orthorhombic VMn2B4 in Immm, orthorhombic
functional: r²SCAN
shear modulus: 221 GPa
Young's modulus: 515 GPa

hexagonal K2Se2 in P-62m, hexagonal
functional: r²SCAN
shear modulus: 9 GPa
Young's modulus: 24 GPa

rhombohedral Ti2In2N in R-3m, rhombohedral
functional: r²SCAN
shear modulus: 58 GPa
Young's modulus: 148 GPa

L1₁-ordered PtCu
functional: r²SCAN
shear modulus: 82 GPa
Young's modulus: 218 GPa

Ti2S3 in C2/m
functional: r²SCAN
shear modulus: 62 GPa
Young's modulus: 149 GPa

C4H12NBr in P4/nmm
functional: r2SCAN+rVV10
shear modulus: 8 GPa
Young's modulus: 21 GPa

cubic MnGa4 in Im-3m, cubic
functional: r²SCAN
shear modulus: 68 GPa
Young's modulus: 162 GPa

V4GaSnC2 in P-6m2
functional: r²SCAN
shear modulus: 105 GPa
Young's modulus: 261 GPa

hexagonal Zr5Pb3 in P63/mcm, hexagonal
functional: r²SCAN
shear modulus: 44 GPa
Young's modulus: 117 GPa

LaPtGe in I41md
functional: r²SCAN
shear modulus: 33 GPa
Young's modulus: 90 GPa

CdPtSeO6 in P-31c
functional: r2SCAN+rVV10
shear modulus: 64 GPa
Young's modulus: 168 GPa

MgMo2O4 in I-4m2
functional: r²SCAN
shear modulus: 67 GPa
Young's modulus: 177 GPa

orthorhombic FeTh2N3 in Immm, orthorhombic
functional: r²SCAN
shear modulus: 93 GPa
Young's modulus: 236 GPa

Sr2NdMn3O9 in C2/c
functional: r²SCAN
shear modulus: 89 GPa
Young's modulus: 229 GPa

orthorhombic Ra2GaSbS5 in Pnma, orthorhombic
functional: r2SCAN+rVV10
shear modulus: 18 GPa
Young's modulus: 44.8 GPa

monoclinic LiBi4Nb3O14 in C2/c, monoclinic
functional: r²SCAN
shear modulus: 53 GPa
Young's modulus: 137 GPa